Q: What does HSE give for the (311) surface plane of IrSn2 in Fm-3m, cubic (slab thickness = 7.7 Å)?
A: The density of states N(E) averaged over approximately EF ± 0.2 eV is 0.574 states/eV per atom.

Task: estimate the HSE result for the (001) surface plane of Ta2WMo8 in C2/m, monoclinic (slab thickness = 20.5 Å).
Answer: density of states N(E) averaged over approximately EF ± 0.2 eV 0.513 states/eV per atom

Task: estimate the r²SCAN result for the (100) surface plane of TiTa8 in I4/mmm, tetragonal (slab thickness = 14.7 Å).
Answer: density of states N(E) averaged over approximately EF ± 0.2 eV 1.116 states/eV per atom

Q: What does r²SCAN give for a (001) film of YCoAl2 (approx. thickness 14 Å, Si instead of the outermost Al)?
A: The density of states N(E) averaged over approximately EF ± 0.2 eV is 0.622 states/eV per atom.

Q: What does BEEF-vdW give for the (001) surface plane of Co4InO8 in F-43m, cubic (slab thickness = 12.2 Å)?
A: The density of states N(E) averaged over approximately EF ± 0.2 eV is 0.701 states/eV per atom, the electron spin polarization in an energy window around EF is -64.60 % and the maximum local spin moment is 0.373 μB.

Task: estimate the GGA-PBEsol result for the (100) surface plane of Ru2Si in C2/m, monoclinic (slab thickness = 14.6 Å).
Answer: density of states N(E) averaged over approximately EF ± 0.2 eV 0.785 states/eV per atom

Task: estimate the r2SCAN+rVV10 result for the (11-20) surface plane of Ru2Ni3Cu2 in R-3m, rhombohedral (slab thickness = 6.5 Å).
Answer: density of states N(E) averaged over approximately EF ± 0.2 eV 0.964 states/eV per atom, electron spin polarization in an energy window around EF -42.76 % and maximum local spin moment 0.916 μB

Task: estimate the HSEsol result for the (100) surface plane of CrB-type titanium monoboride (slab thickness = 9.8 Å).
Answer: density of states N(E) averaged over approximately EF ± 0.2 eV 0.313 states/eV per atom

Q: What does GGA-PBEsol give for the (110) surface plane of TiNbMnRu in P4mm, tetragonal (slab thickness = 6.4 Å)?
A: The density of states N(E) averaged over approximately EF ± 0.2 eV is 0.984 states/eV per atom, the electron spin polarization in an energy window around EF is -42.01 % and the maximum local spin moment is 1.671 μB.

Task: estimate the HSE12s result for the (0001) surface plane of TiPt2Al4 in R-3m, rhombohedral (slab thickness = 13.8 Å).
Answer: density of states N(E) averaged over approximately EF ± 0.2 eV 0.179 states/eV per atom, electron spin polarization in an energy window around EF -12.36 % and maximum local spin moment 0.834 μB

Q: What does r2SCAN+D3(BJ) give for a sheet of HfTaTi2Se8 in Cm, monoclinic (1L nanosheet)?
A: The density of states N(E) averaged over approximately EF ± 0.2 eV is 0.383 states/eV per atom.

Q: What does WC give for HfCu2In in Fm-3m?
A: The density of states N(E) averaged over approximately EF ± 0.2 eV is 0.325 states/eV per atom and the ⟨vF⟩ is 7.291 10⁵ m/s.

Task: estimate the r²SCAN result for the (111) surface of Cu3Sn in Pm-3m (8.8 Å film).
Answer: density of states N(E) averaged over approximately EF ± 0.2 eV 0.411 states/eV per atom

Task: estimate the DFT-LDA result for the (11-20) surface plane of PtSeTe in P3m1, trigonal (slab thickness = 3.9 Å).
Answer: density of states N(E) averaged over approximately EF ± 0.2 eV 0.237 states/eV per atom

Q: What does HSE06+D3(BJ) give for a sheet of AsP in R-3m, rhombohedral (3-layer slab)?
A: The density of states N(E) averaged over approximately EF ± 0.2 eV is 0.089 states/eV per atom.

Task: estimate the PBEsol+SOC result for SmTl in Pm-3m, cubic.
Answer: density of states N(E) averaged over approximately EF ± 0.2 eV 4.949 states/eV per atom, maximum local spin moment 5.478 μB and largest orbital moment magnitude on any atom 1.874 μB

Q: What does rMS-RPBEl give for the (001) surface plane of ScHfAg in Pnma, orthorhombic (slab thickness = 6.0 Å)?
A: The density of states N(E) averaged over approximately EF ± 0.2 eV is 1.932 states/eV per atom.

Q: What does DFT-LDA give for the (110) surface of Mg3VRh4 in P4/mmm (4.3 Å film)?
A: The density of states N(E) averaged over approximately EF ± 0.2 eV is 0.804 states/eV per atom and the maximum local spin moment is 0.001 μB.

Task: estimate the vdW-DF3-opt2 result for VNiGe in P21/m.
Answer: density of states N(E) averaged over approximately EF ± 0.2 eV 0.591 states/eV per atom

Q: What does r²SCAN give for the (100) surface plane of ThAsS in P4/nmm, tetragonal (slab thickness = 4.0 Å)?
A: The density of states N(E) averaged over approximately EF ± 0.2 eV is 0.611 states/eV per atom.

Q: What does GGA-PBEsol give for Sc4SnBiN2 in P-6m2?
A: The density of states N(E) averaged over approximately EF ± 0.2 eV is 0.445 states/eV per atom, the G_VRH is 67.33 GPa, the Young's modulus (Voigt–Reuss–Hill average) is 168.3 GPa, the single-crystal elastic constant C11 is 214.2 GPa, the single-crystal elastic constant C12 is 78.18 GPa and the single-crystal elastic constant C13 is 54.59 GPa.

Task: estimate the r²SCAN result for the (11-20) surface of Au4In3Sb3 in P3m1 (9.1 Å film).
Answer: density of states N(E) averaged over approximately EF ± 0.2 eV 0.378 states/eV per atom

Task: estimate the r²SCAN result for the (10-11) surface of Au4Zn in R-3m (10.0 Å film).
Answer: density of states N(E) averaged over approximately EF ± 0.2 eV 0.293 states/eV per atom

Q: What does GGA-PBEsol give for a (110) film of YAuAgIn (~10 Å thick)?
A: The density of states N(E) averaged over approximately EF ± 0.2 eV is 0.562 states/eV per atom.